Computed values

We ran r2SCAN+rVV10 on BaRhCu (#74) and found that its density is 8.68 g/cm³, its energy above competing phases is 4 meV/atom, its cohesive energy is 4.19 eV/atom and its states at Fermi level is 0.32 per eV per atom. When K2CuSc5Ta2W6O32 (#3) is calculated with r2SCAN, the density is 6.55 g/cm³, the energy above competing phases is 24 meV/atom and the cohesive energy is 6.57 eV/atom. We ran r2SCAN on Pd3Cu2 (#139) and found that its density is 10.90 g/cm³, its energy above competing phases is 5 meV/atom, its cohesive energy is 4.11 eV/atom and its states at Fermi level is 0.63 per eV per atom. We ran r2SCAN on LiCdZn7GaSe2S8 (P21) and found that its density is 4.23 g/cm³, its energy above competing phases is 32 meV/atom and its cohesive energy is 3.18 eV/atom. When CdCoS2 (#166) is calculated with r2SCAN+rVV10, the density is 5.63 g/cm³, the energy above competing phases is 158 meV/atom and the cohesive energy is 3.60 eV/atom. We ran r2SCAN on Li2PdAu (#225) and found that its density is 9.70 g/cm³, its energy above competing phases is 11 meV/atom, its cohesive energy is 3.16 eV/atom and its states at Fermi level is 0.22 per eV per atom. When CsBa11Th4Au24Zn8 (P6mm) is calculated with r2SCAN, the density is 9.97 g/cm³, the energy above competing phases is 22 meV/atom, the cohesive energy is 3.61 eV/atom and the states at Fermi level is 0.61 per eV per atom. We ran r2SCAN on Co2NiGe7 (I4/mmm) and found that its density is 7.71 g/cm³, its energy above competing phases is 155 meV/atom, its cohesive energy is 4.07 eV/atom and its states at Fermi level is 0.47 per eV per atom. We ran r2SCAN+rVV10 on Nb2Se (#129) and found that its density is 7.71 g/cm³, its energy above competing phases is 7 meV/atom, its cohesive energy is 6.04 eV/atom and its states at Fermi level is 0.61 per eV per atom. We ran r2SCAN on Ti5Re3Ru (#156) and found that its density is 10.95 g/cm³, its energy above competing phases is -5 meV/atom, its cohesive energy is 6.34 eV/atom and its states at Fermi level is 0.62 per eV per atom. Experimentally, MgSe (cubic) has a density of 4.2 g/cm³. Experimentally, MgSe (phase not stated) has a cohesive energy of 662 kJ/mol (heats of formation). We ran r2SCAN on NiAs-type MgSe (#194) and found that its density is 4.19 g/cm³, its energy above competing phases is 25 meV/atom and its cohesive energy is 3.57 eV/atom. We ran r2SCAN+U+rVV10 on Mn2Ti2F15 (#5) and found that its density is 3.57 g/cm³ and its energy above competing phases is 17 meV/atom.